Simulation summary

| compound | symmetry | functional | result |
|---|---|---|---|
| Cs2Rb2MgCd3P4 | Fmm2 | r²SCAN | CBM effective mass 0.24 m₀ |
| FrAuS | Cmcm | PBEsol | atomic volume 37.9 A^3/atom |